r²SCAN gives interstitial H near the interface of amorphous HfO2 on amorphous In3GaZn2O8 (3.0 Å into the amorphous In3GaZn2O8 from interface 1, bonded to 1 O at charge +1, bonded to 1 Hf + 1 Zn at charge -1, Fermi level at the VBM of amorphous In3GaZn2O8, against H2 molecules) (remark: one site in one model; its depth differs with its charge; not checked against measurements) a formation energy (charge -1) of 2.53 eV.
r²SCAN+rVV10 on rev-vdW-DF2 geometries gives an ordered monolayer of the carboxylic acid C7H6O2 (R-COOH → RCOO* + H*, R = phenyl, H* on a surface anion) on bare anatase TiO2(101) (2.58 molecules per nm², 1 per cell) (remark: this kind of calculation missed its lab check; such changes were mostly too negative) a change in work function on coating (the step in the vacuum level, with no band bending) of -1.47 eV.
ωB97M-V/C-PCM//B3LYP-D4 predicts that Si–C bond cleavage in the SiC or SiCO cluster model Si(OH)$_{3}$-CH$_{2}$SiH$_{3}$ by HF in aqueous solution (with 4 extra water molecules treated explicitly, 1 mol L⁻¹ etchant, via a dissociative pathway) (remark: this method missed its lab check; the change with temperature is unreliable) has a log10 of the Eyring rate per bond in s⁻¹ (80 °C, 1 mol/L of etchant) of -12.8.
rev-vdW-DF2//r²SCAN+rVV10 predicts that the etch step (*Si)SiF3 + F(g) → *Si• + SiF4(g) (F• breaking the last Si-Si back bond; once the site has reacted with 2 HF) on Si(100)-(2×1), with one H on each dimer atom (1.18 nm² cell) (remark: not checked against measurements; its electronic state is in doubt) has a reaction energy (from the separated reactants to the adsorbed products, before desorption) of -4.57 eV and a desorption energy of the gaseous product of 0.25 eV.
optB88-vdW//rev-vdW-DF2 gives CH3CH(CH3)CH3 adsorbed on N/Ti-terminated TiN(100) (remark: the same calculation in rev-vdW-DF2 missed its lab check on binding energies) a harmonic free energy of adsorption at 10 Pa (200 °C) of 0.57 eV, a harmonic free energy of adsorption at 10 Pa (300 °C) of 0.78 eV and a harmonic free energy of adsorption at 10 Pa (400 °C) of 1.00 eV.
rev-vdW-DF2//r²SCAN+rVV10 gives the removal of one surface atom as InCl3(g) on Cl/InP(110) with 2.7 Cl atoms nm⁻² adsorbed on the originally clean surface (1.47 nm² supercell) (remark: not checked against measurements; a rebuilt layer, which a real surface needn't reach; an upper bound) a removal energy (at the easiest site found, with any ligands taken from the surface) of 3.94 eV.
a collision-limit estimate on ωB97M-V//PBE0-D3(BJ) gives the gas-phase reaction Ge(NEt2)2 → Ge(NEt2) + NEt2 (remark: not checked against measurements) a log10 of an upper bound on the high-pressure rate constant in s⁻¹ (200 °C) of -10.0, a log10 of an upper bound on the high-pressure rate constant in s⁻¹ (300 °C) of -4.7 and a log10 of an upper bound on the high-pressure rate constant in s⁻¹ (400 °C) of -1.0.
r²SCAN+rVV10 gives the reaction O-Hf(C5H5)(NMe2)2* + O3 → O-Hf(C5H5)(NMe2)(NMeCH2-OOOH)* (oxidant's insertion; following O-H* + HfCp(NMe2)3 → O-Hf(C5H5)(NMe2)2* + HNMe2; the grafted Hf is bonded to one O of the surface) on silanol-terminated SiO$_{2}$(101) in the α-cristobalite structure, α$_{OH}$ = 4.9 OH/nm² (single silanols only) (1.63 nm² supercell) (remark: an electron probably moves on adsorption; the surface has already gained unpaired spins) a zero-point correction to the activation barrier (from the adsorbed state) of -0.05 eV and a zero-point correction to the adsorption energy before reaction of 0.02 eV.
RPBE + defect scattering theory predicts that $\mathrm{F_{i}}$ in titanium silicide TiSi (Pnma) (remark: not checked against measurements; only the initial slope, as a whole at.% may add far less) has a residual resistivity in the dilute limit (averaged over directions) of 40.4 μΩ cm per at.%.
transition-state theory on optB88-vdW//r²SCAN+rVV10 (no better than guessing on published processes) predicts that the initial uptake of bis(cyclopentadienyl)ruthenium after the inhibitor ethanol (100 Pa; a layer with a one-molecule gap in each cell wherever it stays) on uncovered TiN(100) vs. amorphous Si$_{3}$N$_{4}$ functionalized with NH$_{2}$ at 4.3/nm² and NH at 4.3/nm² (P$_{prec}$ = 10 Pa) (remark: r2SCAN+rVV10 missed its lab check on sticking probabilities; first steps on ideal surfaces, not a film's selectivity; one patch of a glass that a learned potential made; the limits are for a further step that takes 1 s or no time; the slab has a lower form; this approach missed its lab check on selectivity; uptake on Si3N4 is rough; uptake on TiN(100) may be too low) has a lower limit of log10 of the uptake rate on TiN(100) over that on Si3N4 (150 °C) of -13.0, a lower limit of log10 of the uptake rate on TiN(100) over that on Si3N4 (250 °C) of -12.7, a lower limit of log10 of the uptake rate on TiN(100) over that on Si3N4 (350 °C) of -12.5, a upper limit of log10 of the uptake rate on TiN(100) over that on Si3N4 (150 °C) of -1.5, a upper limit of log10 of the uptake rate on TiN(100) over that on Si3N4 (250 °C) of -1.0 and a upper limit of log10 of the uptake rate on TiN(100) over that on Si3N4 (350 °C) of -0.7.
rev-vdW-DF2//r²SCAN+rVV10 predicts that the reaction OH(surface) + HCl(g) → Cl(surface) + H2O(g) on hydroxylated bixbyite Y$_{2}$O$_{3}$(111) with a bridging OH coverage of 3.1 per nm², in which 2.1 OH per nm² have been replaced by Cl (1.94 nm² supercell) (remark: not checked against measurements) has a mean reaction energy (from zero up to this coverage) of -0.83 eV and a mean reaction energy (from 1.0 per nm² up to this coverage) of -0.69 eV.
HSE06 on r²SCAN geometries gives an O atom (bonded to 1 In and 2 Zn; 1.71 Å from the defect) at interstitial H (charge +1; as a hydroxyl; nearest metals Zn at 2.3 Å, Ga at 2.4 Å, Zn at 2.4 Å, In at 2.6 Å and Zn at 2.7 Å) in melt-quenched amorphous InGaZnO$_{4}$ (quench rate 3 K/ps) (remark: such values missed their lab check; a learned potential made the glass) a quadrupole coupling C_Q of ¹⁷O of 4.67 MHz.
r²SCAN+rVV10 gives Sn-substituted Zn$_{0.67}$Mg$_{0.33}$O in the rocksalt structure (cation-site occupancy: 2.08% Sn, 2.08% compensating vacancies) (zero pressure, one Zn$_{30}$Mg$_{16}$SnO$_{48}$ SQS) a mean Bader charge of Zn of 1.32 e, a mean Bader charge of Mg of 1.75 e, a mean Bader charge of Sn of 2.50 e and a mean Bader charge of O of -1.46 e.
r²SCAN predicts that extra O atom at an interstitial site near the amorphous Al$_{2}$O$_{3}$/amorphous InGaZnO$_{4}$ interface (within amorphous InGaZnO$_{4}$, 2.3 Å off interface 1, attached to 2 O in charge state q = +2, to 2 Ga and 1 Zn in charge state q = -2, electron chemical potential at the VBM of a-InGaZnO$_{4}$, O$_{2}$ molecules as reference) (remark: one site in one model; not checked against measurements) has a formation energy (charge +1) of 0.61 eV.
PBEsol gives the Li-Au-Bi compound Li$_{2}$AuBi (F-43m) (r2SCAN lattice parameters and atomic positions) (remark: the lattice has imaginary phonons at 295 K in one or more functionals) a mean Fermi velocity of 9.32 ×10⁵ m/s.
r²SCAN+rVV10 gives one Ru atom on free-standing pristine monolayer 1T-SnS2 (where it lands) (remark: this method missed its lab check) a distance from the sheet's mid-plane of 2.07 Å.